Calculations on Ba3Pt4Ge4 (Immm) with DFT (r2SCAN) yield a CIE 1976 lightness of 79, a color coordinate a* of -6, a yellowness (b*) of 20 and a C*ab of 21.
Calculations on SrRhIrGe2 (#129) with DFT (r2SCAN) yield a CIE 1976 lightness of 79, a color coordinate a* of 4, a yellowness (b*) of 3 and a C*ab of 5.
Calculations on Ti3V2Mo3 (#71) with DFT (r2SCAN) yield a CIE 1976 lightness of 82, a color coordinate a* of -2, a yellowness (b*) of 6 and a C*ab of 6.
With DFT (r2SCAN), we obtain for MgTi2Pd9 (#123) a CIE 1976 lightness of 84, a color coordinate a* of 5, a yellowness (b*) of 2 and a C*ab of 5.